| Crystal | Space group | Functional | Energy relative to the P-421m structure [meV/atom] |
|---|---|---|---|
| α-tungsten trioxide | P4/ncc, No. 130 | DFT (r2SCAN) | -0.13 |